Simulation summary

With LDA, we obtain for Mg2Zn4S5Te [P3] a formation energy from the elements of -1.0 eV per atom.
Calculations on Hf2SSe3 [Pm] with r²SCAN (remark: doubtful: it includes the strain energy of another functional's geometry) yield a formation energy from the elements of -1.6 eV per atom.
With GGA-PBEsol, we obtain for Mg2NbIn [P4/mmm] a formation energy from the elements of 0.0 eV per atom.
Calculations on SrGa5 [P6/mmm] with GGA-PBEsol yield a formation energy from the elements of -0.3 eV per atom.
Calculations on KCd2InTeSe3 [Cm] with r²SCAN+D3(BJ)-ATM yield a formation energy from the elements of -0.8 eV per atom.
With r²SCAN-L, we obtain for CaSc3 [P-6m2] a formation energy from the elements of 0.1 eV per atom.
Calculations on Ti3Se5S [P31m] with r²SCAN+D3(BJ) yield a formation energy from the elements of -1.4 eV per atom.
With GAM, we obtain for CuGaC4PN3 [R3m] (remark: doubtful: it includes the strain energy of another functional's geometry) a formation energy from the elements of 0.5 eV per atom.
Calculations on Cs2RbIr3S6 [Cm] with HSE06 yield a formation energy from the elements of -0.8 eV per atom.
With GGA-PBEsol, we obtain for In7Zn2 [P-31m] a formation energy from the elements of 0.1 eV per atom.
With LDA, we obtain for MoCu2Al [P6_3/mmc] (remark: doubtful: it includes the strain energy of another functional's geometry) a formation energy from the elements of 0.2 eV per atom.
With HSE06, we obtain for AuInSn [P4/nmm] a formation energy from the elements of -0.1 eV per atom.
With GGA-PBEsol, we obtain for CsNa2SbSe4 [I-42m] a formation energy from the elements of -0.8 eV per atom.
Calculations on Ni5GeSn [P4/mmm] with HSE06 yield a formation energy from the elements of -0.2 eV per atom.
Calculations on AgAs3O6 [P2/m] with HSE06 yield a formation energy from the elements of -0.4 eV per atom.
Calculations on CuTiGe [I4/mmm] with GGA-PBEsol yield a formation energy from the elements of -0.5 eV per atom.
With r²SCAN, we obtain for CaMg3La2 [P4/mmm] a formation energy from the elements of -0.1 eV per atom.
With HSE06, we obtain for ScNb2Si2 [P4/mbm] a formation energy from the elements of -0.8 eV per atom.
Calculations on Hf2ZrTiS8 [Pm] with r²SCAN+D3(BJ) yield a formation energy from the elements of -1.8 eV per atom.
Calculations on Sc2InGaN4 [R3m] with r²SCAN+rVV10 yield a formation energy from the elements of -1.2 eV per atom.
With MACE-MPA-0 (machine-learned potential), we obtain for MnCo2Ni2 [C2/m] a formation energy from the elements of 0.0 eV per atom.
Calculations on AgNi2AlO4 [I-42m] with rVV10 (remark: doubtful: it includes the strain energy of another functional's geometry) yield a formation energy from the elements of -1.3 eV per atom.
With HSE06, we obtain for Sc3InS6 [R3] a formation energy from the elements of -1.7 eV per atom.
Calculations on NbPt2Ag [P4/mmm] with GGA-PBEsol yield a formation energy from the elements of -0.3 eV per atom.
Calculations on ZnAl2GeO6 [P-3m1] with rVV10 yield a formation energy from the elements of -2.3 eV per atom.
With r²SCAN, we obtain for BeHg4SSe4 [R3m] a formation energy from the elements of -0.3 eV per atom.
With SevenNet-l3i5+D3(BJ) (machine-learned potential), we obtain for Mg3CdO4 [P3m1] a formation energy from the elements of -2.2 eV per atom.
With HSE06, we obtain for SrEuAu2P2 [Imm2] (remark: doubtful: it includes the strain energy of another functional's geometry) a formation energy from the elements of -1.0 eV per atom.
With PET-OMAD-S (machine-learned potential), we obtain for Ga4AlAs5 [I-4m2] a formation energy from the elements of -0.3 eV per atom.
Calculations on BaPb3Te4 [Cmmm] with GGA-PBEsol yield a formation energy from the elements of -0.7 eV per atom.
With GGA-PBEsol, we obtain for CuZn2AlS4 [I-42m] a formation energy from the elements of -0.8 eV per atom.
Calculations on Ba2SrO3 [Cmcm] with mBEEF yield a formation energy from the elements of -2.8 eV per atom.